CuVO4 in Imma by r2SCAN+U → bulk modulus K 93 GPa
V₅O₁₂ in P2₁/c by r2SCAN+U → bulk modulus K 48 GPa
KTi₂Ta₄Bi₂ in I4/mmm by r2SCAN → bulk modulus K 77 GPa
SrIn₂As₂ in P6₃/mmc by r2SCAN → bulk modulus K 50 GPa
TaNi₁₂Ge₃ in P4/mmm by r2SCAN → bulk modulus K 220 GPa
ZrSn₃O₈ in P2/m by r2SCAN → bulk modulus K 208 GPa
SO₂F₂ (sulfuryl fluoride) in Fmm2 by r2SCAN+rVV10 → bulk modulus K 11 GPa
ordered Ba₀.₅Ca₀.₅O₂ in P2₁/c by r2SCAN → bulk modulus K 87 GPa
Sc₃InO₂ in Pmmn by r2SCAN → bulk modulus K 80 GPa
Ce₇Y₂Pt₂Pa₂O₂₄ in Immm by r2SCAN+U → bulk modulus K 184 GPa
Li₉MoN₅ in I-4 by r2SCAN → bulk modulus K 72 GPa
ZrSiSe (zirconium silicon selenide) in I4/mmm by r2SCAN+rVV10 → bulk modulus K 62 GPa; vs measured: ZrSiSe (tetragonal P4/nmm): bulk modulus = 80 GPa (298 K, Birch-Murnaghan fit, B0' = 16, high-pressure synchrotron XRD)
Hf₃Pt₂CuInGe₂ in P3m1 by r2SCAN → bulk modulus K 144 GPa
CsSc₃HfGeN₃ in Cmcm by r2SCAN → bulk modulus K 39 GPa
ZnB₂O₄ (zinc metaborate) in I-4 by r2SCAN+U → bulk modulus K 201 GPa
PtTe in P-3m1 by r2SCAN+D4 → bulk modulus K 38 GPa